LaAuGa₂Al₄ in P4/mmm, tetragonal, Hg on the Au site (HgAu), 25% Hg / r²SCAN / mean density of states in a window of roughly ±0.4 eV centred on E_F 0.248 states/eV per atom
Mg₄RhCu₃ in P4/mmm, tetragonal, neutral Cu vacancy (VCu) (site 1 of 3), 32-atom cell / WC / mean density of states in a window of roughly ±0.4 eV centred on E_F 0.393 states/eV per atom
La₃HfSb₅ in P6₃/mcm, hexagonal / HISS / mean density of states in a window of roughly ±0.4 eV centred on E_F 0.239 states/eV per atom
LaRh₂P₂ in P3₂21, trigonal, neutral Rh self-interstitial (Rhᵢ), 30-atom cell / HSE / mean density of states in a window of roughly ±0.4 eV centred on E_F 0.338 states/eV per atom
ordered Ba₀.₅Sr₀.₂₅Ca₀.₂₅ in P4/mmm, tetragonal / BLYP / mean density of states in a window of roughly ±0.4 eV centred on E_F 1.303 states/eV per atom
Hf2V3Pt in R-3m / optB88-vdW / mean density of states in a window of roughly ±0.4 eV centred on E_F 0.928 states/eV per atom
Cs₂VCl₄Br₂ in I4/mmm, tetragonal / vdW-DF / mean density of states in a window of roughly ±0.4 eV centred on E_F 0.436 states/eV per atom / spin polarization near E_F 98.78 % / maximum local spin moment 1.113 μ_B
MgPt₅P in P4/mmm, tetragonal, C on the P site (CP), 1 in 4 / HSE / mean density of states in a window of roughly ±0.4 eV centred on E_F 0.354 states/eV per atom
Fe3O4 in Fd-3m, W substituting for Fe (4-fold site), 1 in 12 / SOGGA11 / mean density of states in a window of roughly ±0.4 eV centred on E_F 0.763 states/eV per atom / spin polarization near E_F -42.76 % / total magnetic moment per cell 47.5 μ_B / maximum local spin moment 3.838 μ_B
Y₂Ir₃PdGa₄ in P-4m2, tetragonal / mBEEF / mean density of states in a window of roughly ±0.4 eV centred on E_F 0.514 states/eV per atom
PtPd₄Ni₄ in I4/mmm, tetragonal, neutral O interstitial defect (Oᵢ), 27-atom cell / GGA-PBEsol / mean density of states in a window of roughly ±0.4 eV centred on E_F 1.463 states/eV per atom / spin polarization near E_F -48.37 % / total magnetic moment per cell 13.95 μ_B / maximum local spin moment 0.812 μ_B
B8 aluminum monophosphide, Si on the P site (SiP), 2.78% Si / GGA-PBEsol / mean density of states in a window of roughly ±0.4 eV centred on E_F 0.209 states/eV per atom